{"formula": "clean Co(0001)", "case": "reaction Ru(tmm)(CO)3 → C7H5O3Ru* + H* (by C-H scission; Ru(tmm)(CO)3 = tricarbonyl(trimethylenemethane)ruthenium), supercell area of 0.84 nm²", "xc": "RPBE//r²SCAN+rVV10", "remark": "r2SCAN+rVV10 missed its lab check on barriers; the adsorbed molecule has a nearly broken bond", "activation barrier (from the adsorbed state) [eV]": 0.74}
{"formula": "clean TiN(100)", "case": "reaction Ru(chd)(CO)3 → RuC9H8O3* (in which its C bonds to the surface's N; Ru(chd)(CO)3 = tricarbonyl(1,3-cyclohexadiene)ruthenium), supercell area of 1.16 nm²", "xc": "rev-vdW-DF2//r²SCAN+rVV10", "remark": "r2SCAN+rVV10 missed its lab check on barriers; a structure isn't fully relaxed", "activation barrier (from the adsorbed state) [eV]": 0.82, "transition-state energy (relative to the separated reactants) [eV]": -0.29}
{"formula": "unpassivated clean GaP(110) surface", "case": "reaction Bi (adatom) + P (top layer) → Bi (top layer) + P (adatom) (an adatom's exchange into the top layer), surface supercell of 1.25 nm²", "xc": "rev-vdW-DF2//r²SCAN+rVV10", "remark": "not checked against measurements; a lower path may exist", "activation barrier [eV]": 1.76, "reverse barrier [eV]": 0.68}
{"formula": "bare (001) surface of monoclinic HfO₂", "case": "etch step HF(g) → F (on 2 Hf) + H (on 1 O) (HF splitting its H-F bond, starting over Hf and O), cell area 1.06 nm²", "xc": "r²SCAN+rVV10", "remark": "not checked against measurements; no saddle was found; the surface is metastable, as it has a lower form", "activation barrier (from the start of the path) [eV]": 0.00}
{"formula": "non-crystalline SiO₂ with 4.1 surface OH per nm²", "case": "reaction O-H* + (O)2Hf(C5H5)(NMe2)* → (O)3Hf(C5H5)* + HNMe2 (later ligand exchange; following O-H* + HfCp(NMe2)3 → O-Hf(C5H5)(NMe2)2* + HNMe2 and then O-H* + O-Hf(C5H5)(NMe2)2* → (O)2Hf(C5H5)(NMe2)* + HNMe2; the grafted Hf is bonded to two O of the surface), surface supercell of 1.45 nm²", "xc": "r²SCAN+rVV10", "remark": "this method missed its lab check on barriers; a lower path may exist; may be largely strain; one patch of a glass that a learned potential made", "activation barrier [eV]": 2.36, "reverse barrier (from the adsorbed products) [eV]": 3.44}
{"formula": "otherwise clean Si(001)-2×1, with one As atom just under the site", "case": "reaction Cl* + H* → HCl(g) (recombinative desorption) at neighbouring atoms of two dimers in one row (Si-Cl and Si-H), 2.36 nm² cell", "xc": "r²SCAN+rVV10", "remark": "this method missed its lab check on barriers; no saddle was found", "activation barrier [eV]": 2.92}
{"formula": "stepped 4H-SiC(000-1) surface with bilayer steps, H-terminated except at the reaction site", "case": "reaction SiHCl3(g) → SiCl3* + H* (dissociative adsorption; SiCl3 goes to the C atom and H to the Si atom) at an atom of a step's edge and a top atom bonded to it (bare Si and bare C), surface supercell of 2.62 nm²", "xc": "r²SCAN+rVV10", "remark": "this method missed its lab check on barriers", "activation barrier (from the adsorbed state) [eV]": 0.25, "transition-state energy (relative to the separated reactants) [eV]": -0.25, "reverse barrier [eV]": 2.95, "overall barrier (largest rise from any state to a later one) [eV]": 0.25}
{"formula": "bare W(110)", "case": "reaction Si(OH)(OtBu)3 → C12H27O4Si* + H* (by C-H scission; Si(OH)(OtBu)3 = tris(tert-butoxy)(hydroxy)silane), 1.13 nm² cell", "xc": "optB88-vdW//r²SCAN+rVV10", "remark": "r2SCAN+rVV10 missed its lab check on barriers; crowded by its periodic images; the adsorbed molecule has a nearly broken bond", "activation barrier (from the adsorbed state) [eV]": 0.53}
{"formula": "clean Si(001)-2×1 terminated by a monolayer of Ge", "case": "reaction Sb (second layer) + Ge (top layer) → Sb (top layer) + Ge (second layer) (direct exchange between the top two layers; the two bonded atoms swap places directly, with no adatom or vacancy to help), surface supercell of 2.36 nm²", "xc": "RPBE//r²SCAN+rVV10", "remark": "not checked against measurements; its electronic state is in doubt", "activation barrier [eV]": 0.77, "reverse barrier [eV]": 1.29, "overall barrier (largest rise from any state to a later one) [eV]": 0.97}
{"formula": "organosilicate glass (SiCOH) with one methyl group to each Si (modelled as Si22C22O33H66)", "case": "reaction Si-CH3 + H2O → Si-OH + CH4 of one molecule with one Si-CH3 bond, at the bond with the lowest transition state found", "xc": "rev-vdW-DF2 on r²SCAN+rVV10 geometries", "remark": "barely checked against measurements; the glass is a bond-switching model; probably about 0.2 eV too low, to judge by coupled cluster on molecules", "activation barrier (from the molecule's lowest state beside the bond) [eV]": 1.83}
{"formula": "Si₀.₅Ge₀.₅(100)-(2×1), with one F on each dimer atom", "case": "etch step (*Ge)2(*GeF)SiF + HF(g) → (*Ge)2SiF2 + *GeHF (HF breaking the Si-Ge dimer bond), one Si at the site coordinated before the step to F at 1.59 Å and Ge at 2.38, 2.39 and 2.46 Å, 1.22 nm² simulation cell", "xc": "rev-vdW-DF2//r²SCAN+rVV10", "remark": "r2SCAN+rVV10 missed its lab check on barriers; one random arrangement of the alloy", "activation barrier (from the adsorbed state) [eV]": 1.20, "transition-state energy (relative to the separated reactants) [eV]": 0.85, "reverse barrier [eV]": 2.34}
{"formula": "Si(111) surface with H termination", "case": "reaction PH3(g) + H* → PH2* + H2(g) (exchange with a surface group; the two bonds swap partners) at a surface Si atom, surface supercell of 1.15 nm²", "xc": "ωB97M-V//r²SCAN+rVV10", "remark": "not checked against measurements", "activation barrier (from the adsorbed state) [eV]": 2.47, "transition-state energy (relative to the separated reactants) [eV]": 2.31, "reverse barrier (from the adsorbed products) [eV]": 2.61, "overall barrier (largest rise from any state to a later one, desorption included) [eV]": 2.47}
{"formula": "2×2-reconstructed GaN(0001) with N adatoms and H termination outside the reaction site", "case": "reaction CH3* + H* → CH4(g) (recombinative desorption) at an adatom and the nearest rest atom (N-CH3 and Ga-H), surface supercell of 1.05 nm²", "xc": "r²SCAN+rVV10", "remark": "this method missed its lab check on barriers; a spin crossing wasn't calculated; its electronic state is in doubt", "activation barrier [eV]": 3.77, "reverse barrier (from the adsorbed products) [eV]": 2.20}
{"formula": "a-MoO₃ surface (4.1 OH nm⁻²) representing the native oxide of molybdenum", "case": "reaction Hacac → acac* + H* (by O-H scission; Hacac = acetylacetone (enol)), supercell area of 1.46 nm²", "xc": "ωB97M-V//r²SCAN+rVV10", "remark": "r2SCAN+rVV10 missed its lab check on barriers; a structure isn't fully relaxed; one patch of a glass that a learned potential made", "activation barrier (from the adsorbed state) [eV]": 0.52}
{"formula": "clean Ru(0001)", "case": "reaction TiCl4 → TiCl4* (between the inhibitors) at a full inhibitor layer of bis(dimethylamino)dimethylsilane (bound by SiMe2(NMe2)2 → SiC6H17N2* + ½ H2; 1.9 per nm²), supercell area of 1.57 nm²", "xc": "optB88-vdW//r²SCAN+rVV10", "remark": "not checked against measurements; the adsorbed precursor is ionized, so this holds only at about one per cell; the inhibitors move aside, over an unknown barrier; the top may be a constrained point on the way into the layer", "activation barrier (from the adsorbed state) [eV]": 0.38}
{"formula": "bare Cu(111)", "case": "reaction HfCp2Cl2 → C10H9Cl2Hf* + H* (by C-H scission; HfCp2Cl2 = dichlorobis(cyclopentadienyl)hafnium), 0.88 nm² cell", "xc": "optB88-vdW//r²SCAN+rVV10", "remark": "r2SCAN+rVV10 missed its lab check on barriers", "activation barrier (from the adsorbed state) [eV]": 1.60, "transition-state energy (relative to the separated reactants) [eV]": 0.67}
{"formula": "non-crystalline Al₂O₃ with 7.2 surface OH groups per square nanometer", "case": "reaction OH* + PhCOOH → C7H5O2* + H2O (PhCOOH = benzoic acid), supercell area of 1.11 nm²", "xc": "ωB97M-V//r²SCAN+rVV10", "remark": "r2SCAN+rVV10 missed its lab check on barriers; a lower path may exist; an unconfirmed saddle; includes a surface proton's move; one patch of a glass that a learned potential made; the slab has a lower form", "activation barrier (from the adsorbed state) [eV]": 0.46}
{"formula": "amorphous hydrogenated silicon nitride (SiN:H) with 20 atomic percent hydrogen (simulation cell Si₄₄N₆₂H₂₆)", "case": "reaction Si-H + H2O → Si-OH + H2 of one molecule with one Si-H bond, for the bond that gave the lowest TS in the search", "xc": "rev-vdW-DF2 on r²SCAN+rVV10 geometries", "remark": "barely checked against measurements; the glass is a bond-switching model; probably about 0.2 eV too low, to judge by coupled cluster on molecules", "activation barrier (from the molecule's lowest state beside the bond) [eV]": 0.47}
{"formula": "clean GaAs(001) with α-type c(4×4) reconstruction", "case": "reaction Ga(CH3)3(g) → Ga(CH3)2* + CH3* (dissociative adsorption; Ga(CH3)2 goes to the As atom and CH3 to the Ga atom) at the two atoms of one dimer (bare Ga and bare As), at the center dimer of a dimer block, 1.28 nm² supercell", "xc": "r²SCAN+rVV10", "remark": "this method missed its lab check on barriers; no saddle was found; the barrier from the intact adsorbed state is unknown", "activation barrier (from the start of the path) [eV]": 0.00}
{"formula": "otherwise clean Ge(001)-2×1 at ε∥ = −3.0%", "case": "reaction SiH2* → SiH* + H* (decomposition of an adsorbed fragment; the group's H moves to a surface Ge atom that is two bonds from its site) bridging the two atoms of one dimer (Ge and Ge), surface supercell of 2.41 nm²", "xc": "RPBE//r²SCAN+rVV10", "remark": "r2SCAN+rVV10 missed its lab check on barriers; the surface rearranged as it relaxed", "activation barrier [eV]": 1.42, "reverse barrier [eV]": 0.86}
{"formula": "amorphous WO₃ with 4.1 OH/nm² (model of the native oxide on W)", "case": "reaction O-H* + Ru(C6H6)(chd) → O-Ru(chd)(C6H6·H)* (Ru(C6H6)(chd) = (benzene)(1,3-cyclohexadiene)ruthenium), supercell area of 1.46 nm²", "xc": "optB88-vdW//r²SCAN+rVV10", "remark": "r2SCAN+rVV10 missed its lab check on barriers; a lower path may exist; one patch of a glass that a learned potential made", "activation barrier (from the adsorbed state) [eV]": 1.04, "transition-state energy (relative to the separated reactants) [eV]": -0.11}
{"formula": "hydroxylated wurtzite ZnO(0001) (5.6 bridging OH nm⁻²)", "case": "reaction OH* + CF3COOH → O2CCF3* + H2O (surface group's replacement), surface supercell of 1.08 nm²", "xc": "r²SCAN+rVV10", "remark": "not checked against measurements; no saddle was found; the polar slab has an unscreened field; the product isn't quite the equation's", "activation barrier (from the start of the path) [eV]": 0.00, "overall barrier (largest rise from any state to a later one, desorption included) [eV]": 0.98}
{"formula": "hydrogenated amorphous Si network (H₁₂Si₁₀₈) in which 10% of the atoms are H", "case": "reaction Si-H + HF → Si-F + H2 of one molecule with one Si-H bond, at one 1.49 Å bond picked for a low transition state, with the attacked Si bonded to H at 1.49, H at 1.49, Si at 2.30 and Si at 2.30 Å, and the leaving H to Si at 1.49 Å, the 1st of 2 such", "xc": "PBE0-D3(BJ) on r²SCAN+rVV10 geometries", "remark": "barely checked against measurements; a learned potential made the glass; other bonds change too; probably about 0.2 eV too low, to judge by coupled cluster on molecules; the highest of 2 saddles", "activation barrier (from the molecule's lowest state beside the bond) [eV]": 1.39}
{"formula": "a-C:H with 36 at.% H (modeled as C₉₆H₅₄)", "case": "reaction C=C + H2O → C(OH)-CH of one molecule with one C=C bond, for the bond that gave the lowest TS in the search", "xc": "rev-vdW-DF2 on r²SCAN+rVV10 geometries", "remark": "barely checked against measurements; the glass is a bond-switching model; probably about 0.2 eV too low, to judge by coupled cluster on molecules", "activation barrier (from the molecule's lowest state beside the bond) [eV]": 1.69}